First-principles data

Mg2SiO4 [Fd-3m], Sn substituting for Mg, 1 in 16 by MS-B86bl → theoretical width of the largest electronic gap close to E_F 2.492 eV, theoretical occupied-unoccupied gap 2.233 eV; vs experimental value: undoped Mg2SiO4 (forsterite, Pnma): band gap 7.8 eV
Zr2PS2 [R-3m, no. 166] by BEEF-vdW → stiffness matrix element C33 29.50 GPa, stiffness matrix element C44 5.42 GPa, Poisson's ratio (Voigt–Reuss–Hill average) 0.264
Y-Rh-Au compound Y2Rh2Au [P4/mbm, no. 127], (100) facet, 10.7 Å thick by TM → work function Φ 3.3 eV
BSeS [P-1, no. 2], Se-site Sb (Sb_Se), 1 of 12 replaced by r2SCAN+D3(BJ)-ATM (remark: doubtful: it includes the strain energy of another functional's geometry) → substitutional energy 1.2 eV
Li2CdSiO4 [Pmn21], B substituting for Si, 1 in 4 by r²SCAN → substitutional energy 4.3 eV
Gd2S3 [Pnma], As substituting for S (site 3 of 3), 1 in 24 by r2SCANh → theoretical width of the largest electronic gap close to E_F 0.853 eV, theoretical occupied-unoccupied gap 0.853 eV, net spin magnetisation per cell 113 μ_B, maximum local spin moment 7.072 μ_B; vs experimental value: undoped Gd2S3 (phase not stated): band gap 2.55 eV
HfZr2Ti5N8 [R3m], O substituting for N (site 6 of 8), 12.5% O by OFR2 → electronic density of states near the Fermi level (within about 0.4 eV) 0.413 states/eV per atom
CaLaAlS4 (calcium lanthanum aluminum sulfide) [P21/m, no. 11] by GGA-PBEsol → formation energy per atom -1.8 eV/atom
Pt-Pd-Ga compound Pt6Pd5Ga [Immm, no. 71], (001) facet, 5.8 Å thick by GGA-PBEsol → surface energy γ 2.1 J/m^2
Rh3Al4 [R-3m], (10-11) surface, 10.7 Å film by vdW-DF3-opt1 (remark: doubtful: it includes the strain energy of another functional's geometry) → surface energy γ 2.1 J/m^2
FeRh4Si2 (iron rhodium silicide) [R-3m, no. 166], (0001) facet, 19.9 Å thick by HSE → electronic density of states near the Fermi level (within about 0.2 eV) 0.207 states/eV per atom, spin polarisation of the electronic states near the Fermi level -27.63 %, maximum local spin moment 3.607 μ_B
Y6GeP2Se3 [P-1, no. 2], neutral P vacancy (V_P), simulation box of 36 atoms by HSE → electronic density of states near the Fermi level (within about 0.4 eV) 0.274 states/eV per atom
MnBiO4 (manganese bismuth oxide), (110) slab, ~8 Å thick, indexed on the ordered crystal's axes by GGA-PBEsol → work function Φ 5.6 eV
VNi2Si3 (vanadium nickel silicide) [R3m, no. 160], neutral Si on the Ni site (Si_Ni) (next to 5 Si and 3 V), simulation box of 24 atoms by OFR2 → electronic density of states near the Fermi level (within about 0.4 eV) 0.546 states/eV per atom
Ag6GaSn [P4/mmm], Cd substituting for Ag (next to 8 Ag and 4 Ga), 1 in 24 by MACE-MPA-0 (machine-learned potential) → substitutional energy -0.1 eV
LaIr2Zn2B (lanthanum iridium zinc boride) [P4/mmm, no. 123] by BEEF-vdW → electronic density of states near the Fermi level (within about 0.4 eV) 0.331 states/eV per atom